Calculated properties

| Crystal | Space group | System | Functional | Remark | Result | experiment |
|---|---|---|---|---|---|---|
| AgFeBr4 | P-42c | element: Fe | r2SCAN+U+V (U and V by linear response) | - | maximum atomic moment m_max within r²SCAN+U+V 3.98 Bohr magnetons | - |
| Pd9Te8 | Fm-3m, No. 225 | - | r²SCAN | - | bulk modulus B 73 GPa | - |
| stannite ZnAg2SiS4 | - | - | r2SCAN+rVV10 | - | crystallographic density D_x 4.44 g cm⁻³; energy relative to competing phases 33 meV/atom; cohesive energy 3.71 eV atom⁻¹ | ZnAg2SiS4 (monoclinic, Pc): density = 4.366 g/cm³ (calculated from X-ray cell) |
| Zn9Au6Pd2Co | P-31m, No. 162 | double counting: fixed, bands: r2scan, kelvin: 600 | r2SCAN+DMFT at 600 K with a fixed double counting, paramagnetic | - | paramagnetic DMFT band gap 0.0 eV; m*/m_band (DMFT) 1.40; largest long-lived local moment along one axis in paramagnetic DMFT 0.60 Bohr magnetons; maximum root-mean-square z component of the instantaneous local moment in DMFT 1.30 Bohr magnetons | - |
| Cu5Si2 | C2/m, No. 12 | - | r²SCAN | - | total magnetic moment per atom 0.00 μB/atom | - |
| WNbS5 | P1, No. 1 | - | r2SCAN+rVV10 | - | total magnetic moment per atom 0.00 μB/atom | - |
| Ti2O3 | C2/c | - | r2SCAN+U | - | energy by which the lowest altermagnetic ordering is favored over its best non-AM competitor -7.3 meV per magnetic atom | - |
| V2RuO6 | Pbcn, No. 60 | - | r2SCAN+U | - | volume per atom 10.0 Å^3/atom | - |
| ZrMnSe3 | P-1, No. 2 | - | r2SCAN+rVV10 | - | ΔE_f -1.25 eV atom⁻¹ | - |
| O4Al4F16 | Pm, No. 6 | - | r2SCAN+rVV10 | the magnetic order is undecided | total magnetic moment per atom 0.02 μB/atom | - |
| Sb2SiSe5 | P21/c, No. 14 | - | r2SCAN+rVV10 | - | volume per atom 28.0 Å^3/atom | - |
| PdAs2S4 | P21/c, No. 14 | - | r2SCAN+rVV10 | - | volume per atom 21.9 Å^3/atom | - |